compound  system  theory  remark  result
reaction TiI4(g) + 4 SiH2Cl2(g) → TiSi2(s) + 2 SiI2(g) + 8 HCl(g), per TiI4 consumed  -  RPBE//rev-vdW-DF2  this method missed its lab check, putting depositions too far uphill  ΔEel for the reaction 8.44 eV; ΔG at 200 °C with each gas at 1 bar 5.11 eV; ΔG at 300 °C with each gas at 1 bar 4.46 eV; ΔG at 400 °C with each gas at 1 bar 3.81 eV
β-phase Si3N4(0001) with F and NH densities of 6.0 and 6.0 per nm²  Ta atom (bonded to 5 Cl, and to F of the surface) of intact adsorbed TaCl5, surface coverage 0.67 nm⁻²  r2SCAN ΔSCF on r2SCAN+rVV10 geometries  not checked against measurements; less sure, as electrons probably drifted into a level that the hole pulls down; less sure for a transition metal in a compound  ΔBE(Ta 4f7/2) vs. gas-phase TaCl5 (reference Ta bonded to 5 Cl) -1.02 eV; screening contribution to the Ta 4f7/2 binding energy shift with respect to Ta bound to 5 Cl atoms in gaseous TaCl5 -0.95 eV